First-principles data

formula  space group  method  mean distance from Co to its 11 nearest neighbours [Å]  mean distance from Rh to its 11 nearest neighbours [Å]
CoRh3Pt2Al8  Cm, #8  DFT (r2SCAN)  2.604  2.657